DFT results

At the r2SCAN+D3(BJ) level, W2Mo3S3Se7 (Cm) shows a calculated minimum vertical band gap of 1.619 eV.